Computed values

* rhombohedral Cl6IRb in R-3m, No. 166: r²SCAN unit-cell edge length c 8.669 Å, volumetric mass density 2.839 g/cm3, average nearest-neighbor distance 2.617 Å
* rhombohedral AgAl4 in R-3m, No. 166, uniaxially strained by -2.4% along [1-100]: r²SCAN unit-cell edge length c 34.35 Å, volumetric mass density 4.469 g/cm3, average nearest-neighbor distance 2.806 Å, shortest Ag–neighbor distance in the first coordination shell 2.807 Å, d_max from Ag to its first coordination shell 2.893 Å, mean transverse strain ε_trans 0.802 %